{"compound": "MoBaS4", "space_group": "I41/a, no. 88", "system": "(001)-oriented surface, thickness t = 12.2 Å", "method": "HSE06@PBE", "ionization potential [eV]": 6.4}